[transition-state theory on optB88-vdW//r2SCAN+rVV10] clean Mo(110), reaction C2H5O* → C2H5* + O* at a full inhibitor layer of ethanol (bound by EtOH → C2H5O* + ½ H2; 5.9 per nm²), surface cell area 1.54 nm² (remark: r2SCAN+rVV10 missed its lab check on layers' densities and losses; the products may lie far above their lowest places; the reference surface relaxed to a lower form; the top and products are at different molecules of the layer; with estimated vibrations): log10 of the reverse rate constant in s⁻¹ (250 °C) = -0.6
[transition-state theory on optB88-vdW//r2SCAN+rVV10] TiN(111), with a full layer of O in the places of the next N, and H on one O in three, tetrakis(dimethylamido)hafnium adsorbed on a full inhibitor layer of 3-hexyne (bound by hexyne + H* → C6H11*; 3.1 per nm²), 1.62 nm² cell (remark: not checked against measurements; with estimated vibrations): log10 of the rate constant of molecular desorption in s⁻¹ (150 °C) = 9.7, log10 of the rate constant of molecular desorption in s⁻¹ (250 °C) = 11.5, log10 of the rate constant of molecular desorption in s⁻¹ (350 °C) = 12.7
[rev-vdW-DF2//r2SCAN+rVV10] amorphous SiO2 after drying, with exposed, strained Si and a free OH coverage of 1.4 per nm², reaction [C4H9S]* + Ru(tmm)(CO)3 → [C4H9S]Ru(tmm)(CO)2* + CO (Ru(tmm)(CO)3 = tricarbonyl(trimethylenemethane)ruthenium) at a full inhibitor layer of butanethiol (bound by BuSH → C4H9S* + H*; 0.7 per nm²), surface cell area 1.45 nm² (remark: not checked against measurements; one patch of a glass that a learned potential made; the slab has a lower form): reaction energy (from the separated reactants to the adsorbed products) = 0.36 eV, reaction energy (from the separated reactants to the separated products) = 0.55 eV
[rev-vdW-DF2//r2SCAN+rVV10] Ru(0001)-(1×1)-H with H in fcc sites, tetrakis(ethylmethylamido)hafnium adsorbed, surface cell area 1.01 nm² (remark: not checked against measurements; crowded by its periodic images): molecular adsorption energy (negative if bound) = -1.06 eV